DFT results

formula, space group, system, theory, result
ordered CdS₀.₅Se₀.₅, "R-3m, no. 166", "neutral Se-site vacancy (V_{Se}), 28-atom simulation cell", r²SCAN, DOS within ~0.4 eV of E_F 0.127 states/eV per atom
Ni₄As₃Se₅, "R3, no. 146", "Pd replacing Ni (Pd_{Ni}) (next to 3 As and 3 Se), site fraction 1/8", PBEsol, unit-cell parameter a 8.240 Å; c lattice constant 10.13 Å; mean dopant–neighbour distance over the 6 closest atoms 2.504 Å; relative change in volume per atom 2.008 %